DFT results

* Sc3Ga, (10-10) thin film, roughly 11 Å in thickness, outermost Sc sites occupied by Ti: PBEsol (remark: doubtful) net magnetization 0.39 μ_B/atom
* Cd7SSe2Te4 in Cm, Mn_Cd defect (site 4 of 7), 1/14 substitution: LDA (remark: doubtful: it includes the strain energy of another functional's geometry) ΔE_sub 0.62 eV
* Sr4Ag in Fmmm: WC average DOS within approximately ±0.4 eV of the Fermi level 0.878 states/eV per atom
* Zn2CdHgAs8 in C222: PET-OMAD-S (machine-learned potential) formation energy per atom -0.02 eV atom⁻¹
* Ba3Ru2NiO9 in P-3m1: LDA+U (remark: not the ground state; doubtful: the moment doesn't fit the electron count, so bands are partly filled on this k-mesh) largest on-site spin moment 1.714 Bohr magnetons
* Ti2NbAl5 in I4/mmm: HSE06 (remark: doubtful: it includes the strain energy of another functional's geometry) formation energy per atom -0.45 eV atom⁻¹
* (1 0 0)-oriented Pd3Bi surface in Pmma, d_slab = 7.0 Å: HSE06 (remark: doubtful: it includes the strain energy of another functional's geometry) surface energy 0.93 J m⁻²
* GdWO4Cl in C2/m, Te substituting for Cl, 1 in 4: HLE17 net spin magnetization integrated over the cell 27 Bohr magnetons, largest on-site spin moment 6.643 Bohr magnetons
* ZrSeTe in P6_3mc, isolated sheet, 5L: optB86b-vdW average DOS within approximately ±0.2 eV of the Fermi level 0.242 states/eV per atom
* ZrCoSi3 in Cmmm: LDA (remark: doubtful: it includes the strain energy of another functional's geometry) formation energy per atom -0.76 eV atom⁻¹
* Nb3VO10 in Pm: MS1 (remark: doubtful: it includes the strain energy of another functional's geometry) mixing energy relative to V2O5 and Nb2O5 in the P21/m structure 24.62 meV/atom
* (1 0 0)-oriented CaAg2Zn2 surface in I4/mmm, d_slab = 4.2 Å: r2SCAN electron work function 3.73 eV